According to rev-vdW-DF2, Magnéli phase V5O9 (remark: not checked against measurements; open d shells are described poorly without a U) has a formation energy from the elements of -2.51 eV atom⁻¹. Experimentally, V5O9 (P-1) has a formation enthalpy of -3380.4 kJ/mol, or -2.5025 eV/atom (298 K).
According to RPBE, Si substituting for Al at the coincidence interface of NiAl(110) with Si-terminated 3C-SiC(111) (one solute atom per 1.16 nm², matched at 10:14 surface cells, rotated by 10.9°, SiC strained by 1.4% and -0.6%) (remark: the same calculation in r2SCAN missed its lab check; an idealized interface, with no sites tried inside the SiC) has a Rice-Wang change in work of separation per solute atom, solute on the NiAl fracture surface (negative if embrittling) of 0.15 eV.
At the HSE06-D3//r²SCAN+rVV10 level, Cl* on AlN(10-10) (1 NH2 per top-layer Al, 1 H per top-layer N) (coverage 1.08 per nm²) (remark: not checked against measurements) shows an energy of adsorption, negative when adsorption is favorable of -1.50 eV and an adsorption energy relative to ½ Cl2 of -0.19 eV.
At the DFT-r2SCAN level, an H atom (of a hydroxyl; nearest O at 0.963 and 3.31 Å; its O has Zn at 1.96 Å (which has 4 O), Zn at 2.02 Å (4 O), In at 2.52 Å (5 O)) at interstitial H (charge +1; as a hydroxyl; nearest metals Zn at 2.6 Å, Zn at 2.6 Å and In at 3.1 Å) in amorphous InGaZnO4 of low density (4.75 g/cm³) (remark: such values missed their lab check, which had only other elements; a learned potential made the glass) shows a C_Q (e²qQ/h) of ²H of 0.312 MHz and an EFG tensor asymmetry of 0.03.